DFT results

PET-MAD-S 1.6 (machine-learned potential) predicts that MoSiSb (space group #129) has a compression modulus of 137 GPa.